Within DFT-r2SCAN, a C-for-Y substitution in YAG (Y₃Al₅O₁₂) (Ia3̄d) is found to have a μ_C in the PAW sphere at defect charge state q = -2 of 0.42 μ_B.